We ran r²SCAN on spinel Cu$_2$GeO$_4$ in I4$_1$/amd (for T = 300 K) and found that its median group speed of heat-carrying modes in the direction of best heat conduction is 2.8 km s⁻¹ and its median heat-carrier lifetime in the most thermally conductive direction is 19 ps.

We ran r²SCAN on Sr2Zn2O2TeSe in P3m1 and found that its average volume per atom is 22.0 Å³/atom.

When Er4Sb3 in I-43d is calculated with r²SCAN, the plasma frequency is 2.4 eV, the rms Fermi velocity is 0.25 ×10⁶ m/s, the electron–phonon coupling-weighted log-average phonon energy ħω_log is 9.5 meV, the λ-weighted rms phonon frequency √⟨ω²⟩ is 11 meV, the λ⟨(ħω)²⟩ is 70 meV² and the phonon energy at which the cumulative electron-phonon coupling λ(ω) reaches half its total is 9.5 meV.

We ran r2SCAN+rVV10 on Cd$_2$SeS in P$\bar{4}$m2 and found that its average volume per atom is 26.7 Å³/atom.

We ran r2SCAN + spin-orbit coupling on electrons in Ba$_3$Bi$_2$O$_8$ in R$\bar{3}$m and found that its max. power factor/τ (T = 300 K) is 2.5 ×10¹⁰ W/(m K² s), its max. power factor/τ (T = 600 K) is 6.7 ×10¹⁰ W/(m K² s) and its max. power factor/τ (T = 900 K) is 12 ×10¹⁰ W/(m K² s).

When GeO$_2$ (germanium dioxide) in Pna2$_1$ is calculated with r²SCAN, the root-mean-square displacement of germanium atoms along a at 298 K is 0.096 Å, the square root of the b-axis mean-square displacement of Ge at 298 K is 0.094 Å, the Ge c-axis RMS displacement at 298 K is 0.097 Å, the root-mean-square displacement of oxygen atoms along a at 298 K is 0.132 Å, the square root of the b-axis mean-square displacement of O at 298 K is 0.113 Å and the O c-axis RMS displacement at 298 K is 0.122 Å.

When electrons in BaYF5 in C2/c is calculated with r2SCAN + spin-orbit coupling, the thermopower at 300 K for a doping level of 1e+18 cm⁻³ is -723 uV/K, the thermopower at 300 K for a doping level of 1e+19 cm⁻³ is -525 uV/K, the thermopower at 300 K for a doping level of 1e+20 cm⁻³ is -327 uV/K and the thermopower at 300 K for a doping level of 1e+21 cm⁻³ is -133 uV/K.

When scheelite-type lithium scandium tetrafluoride (for T = 600 K) is calculated with r²SCAN, the percentage ratio of third-order to harmonic forces under classical thermal sampling is 24, the 100 × τ$_{4ph}$⁻¹/τ$_{total}$⁻¹ for heat-carrying modes is 14 and the tunnelling contribution as a percentage of thermal conductivity is 37.

We ran r2SCAN+U on Ba$_2$YFe$_3$O$_8$ in P4/mmm (for T = 600 K) and found that its 50% quantile of the κ$_L$-weighted phonon frequency distribution for a 100 nm grain size is 95 1/cm and its 90% quantile of the κ$_L$-weighted phonon frequency distribution for a 100 nm grain size is 372 1/cm.

When CoNb$_2$S$_6$ in P$\bar{1}$ (for T = 300 K) is calculated with r2SCAN+rVV10, the intragranular κ$_{lat}$ along the a axis (grain size 100 nm) is 1.8 W/(m·K), the κ$_L$ ∥ b (within one 100 nm grain) is 13 W/(m·K) and the κ$_L$ ∥ c (within one 100 nm grain) is 5.7 W/(m·K).

When Cu$_3$TaTe$_3$Se in R3m (for T = 300 K) is calculated with r2SCAN+rVV10, the percentage ratio of third-order to harmonic forces under classical thermal sampling is 18, the 100 × τ$_{4ph}$⁻¹/τ$_{total}$⁻¹ for heat-carrying modes is 7 and the tunnelling contribution as a percentage of thermal conductivity is 1.

When melilite-type Ba$_2$CoSi$_2$O$_7$ is calculated with r2SCAN+U and HSE06, the maximum polar-mode LO frequency ω$_{LO}$ is 1050 1/cm.